{"formula": "monolayer WSe2 on a polar monolayer of α-In2Se3-type Ga2Se3", "case": "2×2 on √3×√3 cells, rotated by 30°, the polar layer strained to fit, the polar layer's dipole towards WSe2, which lies on its fourfold side", "xc": "rev-vdW-DF2", "remark": "not checked against measurements", "ΔEv (WSe2 edge minus polar-layer edge) [eV]": -0.211, "energy of the highest WSe2 valence state with respect to the vacuum underneath the polar layer [eV]": -6.389}
{"formula": "the gas-phase reaction SiFI3 → SiFI + I2", "xc": "rev-vdW-DF2//PBE0-D3(BJ)", "remark": "the same calculation in ωB97M-V missed its lab check on main-group barriers", "transition-state enthalpy relative to reactants at 298 K, one step [kJ mol⁻¹]": 266.6}
{"formula": "SiHCl3* → SiHCl2* + Cl* on the Si-terminated NbSi2(10-12) surface", "xc": "rev-vdW-DF2", "remark": "not checked against measurements", "reaction energy at infinite separation of the adsorbed species [eV]": -1.12}
{"formula": "non-crystalline Si3N4 with 4.3 surface NH2 and 4.3 surface NH per square nanometer", "case": "reaction [CH3O3S]* + Hf(NMe2)4 → NMe2* + [CH3O3S]Hf(NMe2)3 (Hf(NMe2)4 = tetrakis(dimethylamido)hafnium) at a full inhibitor layer of methanesulfonic acid (bound by MeSO3H + NH2* → CH3SO3* + NH3; 3.4 per nm²), less one molecule per cell,, lateral cell area: 1.16 nm²", "xc": "optB88-vdW//r2SCAN+rVV10", "remark": "not checked against measurements; its edge-sharing tetrahedra may be unusually reactive; one patch of a glass that a learned potential made; the separated products may be too high; the slab has a lower form", "ΔE, separated reactants → separated products [eV]": -0.54}
{"formula": "elementary step CH3CH2CH2* → CH3CH2CH* + H* on the Si-terminated (210) surface of HfSi (cell with b < c < a)", "xc": "r2SCAN+rVV10//rev-vdW-DF2", "remark": "the same calculation in rev-vdW-DF2 missed its lab check", "activation energy from the adsorbed reactant [eV]": 0.66}
{"formula": "amorphous Al2O3 with 7.2 OH/nm²", "case": "reaction O-H* + Hf(NMe2)4 → O-Hf(NMe2)3* + HNMe2 (Hf(NMe2)4 = tetrakis(dimethylamido)hafnium) at a full inhibitor layer of bis(dimethylamino)dimethylsilane (bound by SiMe2(NMe2)2 + H* → SiC4H12N* + C2H7N; 1.8 per nm²), lateral cell area: 1.11 nm²", "xc": "HSE06-D3(BJ)//r2SCAN+rVV10", "remark": "not checked against measurements; one patch of a glass that a learned potential made; the slab has a lower form; the top may be a constrained point on the way into the layer", "transition-state energy referenced to the reactants at infinite separation [eV]": -0.25, "activation energy Ea referenced to the adsorbed state [eV]": 0.43}
{"formula": "amorphous HfO2 with 6.7 OH/nm²", "case": "aniline adsorbed, lateral cell area: 1.19 nm²", "xc": "r2SCAN+rVV10", "remark": "one patch of a glass that a learned potential made", "minimum interatomic distance between N of the adsorbed molecule and Hf of the substrate surface [Å]": 2.45, "minimum interatomic distance between H of the adsorbed molecule and O of the substrate surface [Å]": 1.93, "Q_Bader(adsorbate) [e]": 0.05}
{"formula": "GaAs(110), with one OH on each top Ga and one H on each top As", "case": "etch step *Ga + *OH + HBr(g) → *Ga-Br + H2O(g) (HBr turning OH into H2O), 1.35 nm² cell", "xc": "r2SCAN+rVV10", "remark": "the saddle covers only a later part of the step; the surface is metastable, as it has a lower form", "zero-point energy correction to the activation barrier, measured from the initial state of the path [eV]": 0.01, "difference in zero-point vibrational energy between the transition state and the separated reactants [eV]": 0.16}
{"formula": "an isolated pair of neutral Au and Bi atoms", "case": "lowest electronic state found, relative to the separate atoms", "xc": "scalar-relativistic PBE0", "remark": "not checked against measurements", "interaction potential at an internuclear distance of 0.45 Å [eV]": 8431.8, "interaction potential at an internuclear distance of 0.5 Å [eV]": 5893.6, "interaction potential at an internuclear distance of 0.6 Å [eV]": 3136.2, "interaction potential at an internuclear distance of 0.7 Å [eV]": 1791.8, "interaction potential at an internuclear distance of 0.8 Å [eV]": 1062.8, "interaction potential at an internuclear distance of 0.9 Å [eV]": 651.7}
{"formula": "gaseous AlF(OH)2", "case": "name: fluorodihydroxoaluminium", "xc": "binary-encounter-Bethe (BEB) theory on Hartree-Fock orbitals with an ωB97M-V threshold", "remark": "not checked against measurements", "rate coefficient for ionization by electron impact (Maxwell–Boltzmann distribution, k_BT_e = 2 eV) [m³/s]": 3.6e-17, "rate coefficient for ionization by electron impact (Maxwell–Boltzmann distribution, k_BT_e = 3 eV) [m³/s]": 4.8e-16, "rate coefficient for ionization by electron impact (Maxwell–Boltzmann distribution, k_BT_e = 5 eV) [m³/s]": 4.6e-15, "rate coefficient for ionization by electron impact (Maxwell–Boltzmann distribution, k_BT_e = 10 eV) [m³/s]": 3.2e-14}
{"formula": "clean Ru(0001) compared with amorphous HfO2 with an OH density of 6.7 nm⁻²", "case": "initial uptake of tetrakis(dimethylamido)hafnium after the inhibitor butylamine (100 Pa; a full layer wherever it stays), gas-phase precursor at a pressure of 10 Pa", "xc": "transition-state theory on rev-vdW-DF2//r2SCAN+rVV10 (no better than guessing on published processes)", "remark": "this method missed its lab check on sticking probabilities; first steps on ideal surfaces, not a film's selectivity; one patch of a glass that a learned potential made; this approach missed its lab check on selectivity; uptake on Ru(0001) may be too high", "log10 of the ratio of the uptake rate on Ru(0001) to that on HfO2 at 150 °C": -13.0}
{"formula": "otherwise clean Ge(001)-2×1", "case": "reaction GeH2* → Ge* + H2(g) (elimination from an adsorbed fragment; the group's H leaves with one of its own H atoms) bridging the two atoms of one dimer (Ge and Ge), 2.56 nm² cell", "xc": "rev-vdW-DF2//r2SCAN+rVV10", "remark": "not checked against measurements; the surface rearranged as it relaxed", "activation energy barrier (Ea) [eV]": 0.90, "barrier for the back reaction of the adsorbed products [eV]": 0.72}
{"formula": "a-InGaZnO4", "case": "O atom (bonded to 2 In and 1 Ga; 3.82 Å from the defect) at an O vacancy (charge 0; the missing O was bonded to 1 Ga and 2 Zn; nearest metals Ga at 1.5 Å, Zn at 1.5 Å, Zn at 2.2 Å, Ga at 3.2 Å and Ga at 3.6 Å)", "xc": "r2SCAN meta-GGA", "remark": "such values missed their lab check; a learned potential made the glass", "¹⁷O C_Q [MHz]": -4.75, "EFG tensor asymmetry": 0.71}
{"formula": "aqueous equilibrium C6H5O7³⁻ ⇌ C6H4O7⁴⁻ + H⁺", "case": "ligand, in any protonation state: citrate", "xc": "LC-ωPBE-D3(BJ)/SMD//B3LYP-D4 with no outer waters and a literature proton hydration energy", "remark": "the same calculation in ωB97M-V/SMD missed its lab check; the method's mean absolute error on like measurements is 3.8 log units", "ionisation constant pKa at 25 °C": 31.7}
{"formula": "free pair of neutral strontium and lead atoms", "case": "lowest electronic state found, classical scattering, repulsive part of the potential, vs. center-of-mass energy", "xc": "scalar-relativistic MP2", "remark": "not checked against measurements", "momentum-transport cross section for collisions at 100 eV [Å²]": 5.80, "momentum-transport cross section for collisions at 300 eV [Å²]": 3.62, "momentum-transport cross section for collisions at 1000 eV [Å²]": 2.05, "momentum-transport cross section for collisions at 3000 eV [Å²]": 1.12}
{"formula": "amorphous SiO2 with 4.1 OH/nm²", "case": "reaction O-H* + Ru(dmpd)2 → O-Ru(dmpd)* + Hdmpd (Ru(dmpd)2 = bis(2,4-dimethylpentadienyl)ruthenium) at a full inhibitor layer of bis(dimethylamino)dimethylsilane (bound by SiMe2(NMe2)2 + H* → SiC4H12N* + C2H7N; 2.1 per nm²), 1.45 nm² periodic slab, gas held at 10 Pa", "xc": "transition-state theory on optB88-vdW//r2SCAN+rVV10", "remark": "not checked against measurements; from a constrained structure, not a true saddle; one patch of a glass that a learned potential made; the separated products may be too high; the slab has a lower form; with estimated vibrations", "log10(r_net / s⁻¹) per site at 150 °C, competing reactions neglected": -10.7, "log10(r_net / s⁻¹) per site at 250 °C, competing reactions neglected": -8.4, "log10(r_net / s⁻¹) per site at 350 °C, competing reactions neglected": -7.2}
{"formula": "reaction Mo(cyclo[C(CHCH3)CHCHCHCHCH])(PhEt)* → Mo(PhEt)* + cyclo[C(CHCH3)CHCHCHCHCH]* on Mo(110)", "case": "PhEt: ethylbenzene", "xc": "harmonic transition-state theory on r2SCAN+rVV10//rev-vdW-DF2", "remark": "the same calculation in rev-vdW-DF2 missed its lab check on barriers; the barrier may be far too high, as the path may not begin at the reactant's lowest pose", "log10 of the forward rate constant in s⁻¹ at 200 °C": 3.4, "log10 of the forward rate constant in s⁻¹ at 300 °C": 5.2, "log10 of the forward rate constant in s⁻¹ at 400 °C": 6.5, "log10(k_rev/s⁻¹) at 300 °C, per site at unit coverages": 0.6}
{"formula": "a-In–Ga–Zn–O with cation ratio In:Ga:Zn = 2:1:2", "case": "Zn atom (bonded to 4 O; to 5 O without the defect; 3.78 Å from the defect) at interstitial H (charge -1; as a hydroxyl; nearest metals Zn at 2.5 Å, In at 2.7 Å, Ga at 2.7 Å, Ga at 2.9 Å and Ga at 3.0 Å)", "xc": "HSE06 on r2SCAN geometries", "remark": "such values missed their lab check; a learned potential made the glass; it may ionize in a larger cell; metals trap two of the electrons, and in HSE06 such forms are almost never as stable as charge +1; includes a lasting rearrangement of the glass", "⁶⁷Zn quadrupolar coupling constant C_Q [MHz]": 30.8}
{"formula": "rutile TiO2", "sg": "P42/mnm", "case": "interstitial Mo", "xc": "r2SCAN meta-GGA", "remark": "the guest may have taken a host atom's site; this charge state isn't settled", "Bader charge of the Mo atom in charge state +5 [e]": 2.67}
{"formula": "clean RuAl(110) surface", "case": "surface Ru atom (bonded to 6 Al and 4 Ru, and to O of the adsorbate; level with the adsorbate-free surface's top heavy atom; one of 2 alike) beside adsorbed atomic O, surface coverage 1.00 nm⁻²", "xc": "PBEsol ΔSCF on r2SCAN+rVV10 geometries", "remark": "its lab check passed, but had no case like this; its calibration, in a metal, may not carry over", "BE(Ru 3d5/2) relative to the Fermi edge with single-line experimental calibration [eV]": 279.03}
{"formula": "4-formula-unit SrTiO3 perovskite supercell with 3 Ba substituted for Sr", "case": "lowest arrangement found, (001) film at 0% biaxial strain, space group Pm", "xc": "r2SCAN+rVV10", "remark": "not checked against measurements; for one orientation of the dopants", "maximum O displacement from the ideal position [Å]": 0.05}
{"formula": "P in place of one Si atom in the top plane of the Si-terminated Mo3Si(110) surface", "xc": "r2SCAN+rVV10 on rescaled rev-vdW-DF2 geometries", "remark": "the same calculation in rev-vdW-DF2 missed its lab check on pure metals", "reaction energy of P-for-Si substitution by PH3 gas, with 3/2 H2(g) and solid Si as by-products [eV]": -1.05, "E_seg (vs. equivalent site 3.2 Å deep, negative when this site is preferred) [eV]": -1.48}
{"formula": "gaseous Mo(CH3)Cl3", "xc": "r2SCAN-D4//ωB97X-D3(BJ)", "remark": "the singlet is spin-contaminated, so the true gap may be twice this", "ΔE(triplet → singlet) [kJ mol⁻¹]": 45.0}
{"formula": "one Bi atom on free-standing monolayer 1H-MoS2 with two neighbouring empty S columns", "case": "where it lands, in a periodic sheet of 77 atoms", "xc": "HSE06+rVV10 on r2SCAN+rVV10 geometries", "energy of the highest occupied state referenced to the atom-side vacuum level [eV]": -5.98, "LUMO energy relative to the vacuum level on the atom's side [eV]": -5.23}
{"formula": "a free-standing (001) film of 6 cation layers cut from monoclinic (P21/c) Hf0.5Zr0.5O2", "case": "Hf and Zr in alternate planes, in-plane lattice relaxed, with areas as cut, bare", "xc": "PBEsol on r2SCAN+rVV10 geometries", "remark": "not checked against measurements", "total energy of the corresponding bulk phase relative to the bulk m-phase (P21/c) [meV per cation]": 0.1}
{"formula": "NiAl (nickel monoaluminide)", "sg": "Pm-3m", "case": "Al randomly substituted for Ni, Ni-site fraction 24%, overall site fraction 11.8/100", "xc": "r2SCAN on PBEsol geometries", "remark": "a cell changed shape, which a film might not allow", "approximate Ni share of the projected DOS at the Fermi level [%]": 82, "approximate Al share of the projected DOS at the Fermi level [%]": 18}
{"formula": "a-In–Ga–Zn–O with cation ratio In:Ga:Zn = 2:1:1", "case": "O atom (bonded to 2 In, 1 Ga and 1 Zn; 2.50 Å from the defect) at interstitial H (charge -1; as H on metal; nearest metals Ga at 1.9 Å, In at 2.0 Å, Zn at 2.5 Å, In at 3.0 Å and In at 3.1 Å)", "xc": "LAK on r2SCAN geometries", "remark": "such values missed their lab check; a learned potential made the glass; usually not the lowest form at this charge", "¹⁷O C_Q [MHz]": 1.65}
{"formula": "RhCl(a) → Rh(a) + Cl(a) dissociation step on the Rh(211) facet", "xc": "harmonic transition-state theory on r2SCAN+rVV10//rev-vdW-DF2", "remark": "the same calculation in rev-vdW-DF2 missed its lab check on barriers; the slab's lower magnetic state isn't used", "log10 of the forward rate constant in s⁻¹ at 200 °C": 10.3, "log10 of the forward rate constant in s⁻¹ at 300 °C": 10.7, "log10 of the forward rate constant in s⁻¹ at 400 °C": 11.0, "log10(k_rev/s⁻¹) at 300 °C, per site at unit coverages": 10.5}
{"formula": "rhombohedral diantimony tritelluride", "case": "C_Te defect, 6c site, 3-fold coordinated by antimony, average site–Sb distance 3.00 Å", "xc": "r2SCAN+rVV10 with HSE06 band edges", "remark": "a further charge may be stable; this method missed its lab check", "max. stable charge state q [e]": 0.00, "q_min (lowest stable charge state) [e]": -2}
{"formula": "gaseous HfCl3(Me-amd)", "case": "name: trichloro(N,N'-dimethylacetamidinato)hafnium", "xc": "binary-encounter-Bethe (BEB) theory on Hartree-Fock orbitals with an ωB97M-V threshold", "remark": "not checked against measurements; Hartree-Fock's electronic state may differ from DFT's", "electron-impact TICS at 10 eV [Å²]": 0.201, "electron-impact TICS at 12 eV [Å²]": 0.556, "electron-impact TICS at 15 eV [Å²]": 3.02, "electron-impact TICS at 20 eV [Å²]": 8.72, "electron-impact TICS at 30 eV [Å²]": 17.1, "electron-impact TICS at 50 eV [Å²]": 24.1}
{"formula": "gas-phase reaction N2H4 → NH2NH + H", "xc": "a collision-limit estimate on r2SCAN-D4//PBE0-D3(BJ) with Lindemann falloff", "remark": "not checked against measurements", "upper-limit log10 k (k in s⁻¹) at 300 °C with 100 Pa of N2 as bath gas": -15.1}
{"formula": "Nb3Rh", "sg": "Pm-3n", "case": "r2SCAN structure", "xc": "LAK + Boltzmann transport with a constant mean free path", "remark": "the same calculation in r2SCAN missed its lab check", "295 K Hall concentration (unsigned, from the mean Hall coefficient) [×10²² cm⁻³]": 6.04, "μ_Hall/ℓ (T = 295 K, MFP ℓ in nm) [cm²/(V s)]": 0.680}